Simulation summary

1. Nb3SbS6 in R3m: r²SCAN+rVV10 ρ 4.75 g/cm³, energy relative to competing phases 1 meV per atom, E_coh per atom 5.28 eV per atom, total DOS at the Fermi energy 0.30 per eV per atom
2. Li₂MgAs₂ in #127: r²SCAN+rVV10 ρ 3.32 g/cm³, energy relative to competing phases 177 meV per atom, E_coh per atom 2.82 eV per atom, total DOS at the Fermi energy 0.14 per eV per atom
3. ErFe₃N₄ in #4: r2SCAN ρ 6.62 g/cm³, energy relative to competing phases 80 meV per atom
4. MgNiGe₃As₄ in #1, NSP calculation: r²SCAN+rVV10 ρ 5.21 g/cm³, E_coh per atom 3.54 eV per atom, total DOS at the Fermi energy 0.052 per eV per atom
5. Ti₂PdIn in #139: PBEsol ρ 7.92 g/cm³, energy relative to competing phases 40 meV per atom, total DOS at the Fermi energy 1.16 per eV per atom
6. AlTi2N3 in P3m1: r2SCAN ρ 4.66 g/cm³, energy relative to competing phases 31 meV per atom, E_coh per atom 6.36 eV per atom, total DOS at the Fermi energy 0.28 per eV per atom
7. FeP₃N₆ in #137: r²SCAN+rVV10 ρ 3.65 g/cm³, energy relative to competing phases -25 meV per atom, E_coh per atom 4.87 eV per atom
8. Hf₃Mo₂N₃ in #139: r2SCAN ρ 12.50 g/cm³, E_coh per atom 7.07 eV per atom, total DOS at the Fermi energy 0.19 per eV per atom
9. KTl8YTe6 in I4/m: r²SCAN+rVV10 ρ 8.02 g/cm³, energy relative to competing phases 1 meV per atom, E_coh per atom 3.12 eV per atom
10. SrMo₂O₄ in #11: r2SCAN ρ 5.33 g/cm³, E_coh per atom 5.69 eV per atom, total DOS at the Fermi energy 0.158 per eV per atom
11. BiSc₂Se₅ in #15: r²SCAN+rVV10 ρ 5.48 g/cm³, energy relative to competing phases 38 meV per atom, E_coh per atom 4.40 eV per atom
12. LiBe4N3 in P3m1: r2SCAN ρ 2.43 g/cm³, energy relative to competing phases 38 meV per atom, E_coh per atom 4.99 eV per atom
13. Ca₃TiOS₄ in #12: r2SCAN ρ 2.84 g/cm³, energy relative to competing phases 73 meV per atom, E_coh per atom 5.22 eV per atom, total DOS at the Fermi energy 0.09 per eV per atom
14. FeCoAl4 in I41/amd: r2SCAN ρ 4.89 g/cm³, energy relative to competing phases 8 meV per atom, E_coh per atom 4.30 eV per atom, total DOS at the Fermi energy 0.17 per eV per atom
15. NiAs-type nickel(II) telluride in #194: r2SCAN ρ 8.36 g/cm³, energy relative to competing phases 46 meV per atom, E_coh per atom 3.61 eV per atom, total DOS at the Fermi energy 0.62 per eV per atom; vs measured: density 8.08 g/cm³ (NiAs type, powder, pycnometry), cohesive energy 660 kJ/mol, or 3.42 eV per atom (heats of formation)
16. Mg2PdPt in P21: r2SCAN ρ 9.02 g/cm³, energy relative to competing phases 130 meV per atom, E_coh per atom 4.00 eV per atom, total DOS at the Fermi energy 0.34 per eV per atom
17. InSbO₃ in #76: r²SCAN+rVV10 ρ 6.11 g/cm³, energy relative to competing phases 43 meV per atom, E_coh per atom 4.44 eV per atom
18. CoAlCr₂N₄ in #166: r2SCAN ρ 6.02 g/cm³, energy relative to competing phases 139 meV per atom, E_coh per atom 5.01 eV per atom
19. ZrTi2Se6 in P-31m: r²SCAN+rVV10 ρ 5.23 g/cm³, E_coh per atom 4.94 eV per atom, total DOS at the Fermi energy 0.05 per eV per atom
20. Ti6MnSb in Pm-3: r2SCAN ρ 5.55 g/cm³, energy relative to competing phases 11 meV per atom, E_coh per atom 4.48 eV per atom, total DOS at the Fermi energy 1.09 per eV per atom
21. LaCu2Au4 in R-3m: r2SCAN ρ 12.94 g/cm³, energy relative to competing phases 145 meV per atom, E_coh per atom 3.97 eV per atom, total DOS at the Fermi energy 0.48 per eV per atom
22. Ta₆PdC₅ in #194: r2SCAN ρ 14.26 g/cm³, energy relative to competing phases 41 meV per atom, E_coh per atom 8.13 eV per atom, total DOS at the Fermi energy 0.27 per eV per atom
23. Al₂TiS₄ in #156: r²SCAN+rVV10 ρ 2.97 g/cm³, energy relative to competing phases 66 meV per atom, E_coh per atom 4.85 eV per atom, total DOS at the Fermi energy 0.20 per eV per atom
24. Rh₂Si₂Se in #194: r²SCAN+rVV10 ρ 7.09 g/cm³, energy relative to competing phases 163 meV per atom, E_coh per atom 5.38 eV per atom, total DOS at the Fermi energy 0.11 per eV per atom
25. Mg₂SbI in #63: r²SCAN+rVV10 ρ 3.81 g/cm³, E_coh per atom 2.65 eV per atom
26. alpha-PbO2-type magnesium fluoride: r²SCAN+U ρ 3.22 g/cm³; vs measured: MgF2 (P42/mnm): density 3.13 g/cm³ (given as specific gravity)
27. Mn₂PtAl in #6: r2SCAN ρ 9.57 g/cm³, energy relative to competing phases 81 meV per atom, E_coh per atom 4.48 eV per atom, total DOS at the Fermi energy 0.34 per eV per atom
28. Ba₄Be₃Si₂₀ in #223: r2SCAN ρ 3.49 g/cm³, energy relative to competing phases -12 meV per atom, E_coh per atom 4.40 eV per atom, total DOS at the Fermi energy 0.11 per eV per atom
29. HgGe2Bi2 in P21/m: r²SCAN+rVV10 ρ 8.94 g/cm³, energy relative to competing phases 53 meV per atom, E_coh per atom 2.74 eV per atom, total DOS at the Fermi energy 0.21 per eV per atom
30. ZnScInSe4 in P21/m: r²SCAN+rVV10 ρ 4.97 g/cm³, energy relative to competing phases 17 meV per atom, E_coh per atom 3.94 eV per atom
31. BaMn₃S₄ in #36: r2SCAN ρ 3.82 g/cm³, energy relative to competing phases 43 meV per atom, E_coh per atom 4.37 eV per atom
32. CaSmCoRuSi₂ in #129: r2SCAN ρ 5.88 g/cm³, energy relative to competing phases 49 meV per atom, total DOS at the Fermi energy 0.60 per eV per atom